Simulation summary

monoclinic Li2InAlSe2S2 [#5] was studied in r2SCAN+D3(BJ)-ATM, where its hole mass (harmonic mean over directions) equals 1.297 m_e and its energy of mixing from Li2InAlSe4 and Li2InAlS4 in the I-42m structure equals 2.143 meV/atom.

Within r2SCAN+D3(BJ)-ATM, trigonal Mg2VI6 [#162] (remark: doubtful) is found to have a hole mass (harmonic mean over directions) of 2.323 m_e.

trigonal Li2Nb2Se3O [#156] was studied in DFT (PBEsol), where its hole mass (harmonic mean over directions) equals 0.917 m_e.

rhombohedral Zn4SSeTe2 [#160] was studied in DFT (PBEsol), where its hole mass (harmonic mean over directions) equals 0.203 m_e, its shear modulus (Hill average) equals 26.56 GPa, its Young's modulus (Hill average) equals 69.13 GPa, its elastic constant C11 equals 98.33 GPa and its elastic constant C12 equals 38.86 GPa.

Within DFT (r2SCAN), CaCuBiTe3 [P21/m] (remark: doubtful) is found to have a hole mass (harmonic mean over directions) of 0.737 m_e.

monoclinic Cs2Rb3LiF6 [#5] was studied in DFT (r2SCAN) (remark: doubtful), where its hole mass (harmonic mean over directions) equals 3.748 m_e.

Within mTASK, tetragonal Sr3BeN2O [#123] is found to have a hole mass (harmonic mean over directions) of 0.793 m_e.

Sr2SeS5 [P1] was studied in DFT (PBEsol), where its hole mass (harmonic mean over directions) equals 0.529 m_e, its shear modulus (Hill average) equals 13.07 GPa, its Young's modulus (Hill average) equals 34.96 GPa, its highest zone-centre vibration of the computed cell equals 463.2 cm⁻¹, its energy of mixing from SrSe3 and SrS3 in the Pc structure equals -2.612 meV/atom and its Poisson's ratio (Hill average) equals 0.337.

orthorhombic BaLaCuS3 [#63] was studied in DFT (PBEsol), where its hole mass (harmonic mean over directions) equals 0.692 m_e.

Within DFT (PBEsol), tetragonal CsRbNa2S2 [#99] is found to have a hole mass (harmonic mean over directions) of 1.246 m_e, a shear modulus (Hill average) of 11.72 GPa, a Young's modulus (Hill average) of 30.18 GPa, an elastic constant C11 of 43.82 GPa and an elastic constant C12 of 8.26 GPa.

monoclinic BaSrLaTaO6 [#8] was studied in r2SCAN+D3(BJ) (remark: doubtful), where its hole mass (harmonic mean over directions) equals 3.217 m_e.

tetragonal BaLa2ZnTe5 [#140] was studied in r2SCAN+D4, where its hole mass (harmonic mean over directions) equals 0.439 m_e.

orthorhombic Al5P3Se3 [#25] was studied in DFT (PBEsol), where its hole mass (harmonic mean over directions) equals 0.718 m_e, its shear modulus (Hill average) equals 30.36 GPa, its Young's modulus (Hill average) equals 77.31 GPa, its Poisson's ratio (Hill average) equals 0.273 and its longitudinal speed of sound in a polycrystal equals 5.554 km/s.

Within r2SCAN+rVV10, monoclinic BaSr5Se3Te3 [#8] is found to have a hole mass (harmonic mean over directions) of 0.443 m_e and an energy of mixing from Ba2SeTe and Sr2SeTe in the R-3m structure of 7.702 meV/atom.

tetragonal Be2SnGeAs4 [#82] was studied in mBEEF, where its hole mass (harmonic mean over directions) equals 0.192 m_e.

Within SCAN+rVV10, tetragonal MgIn2SnAs4 [#121] is found to have a hole mass (harmonic mean over directions) of 0.094 m_e.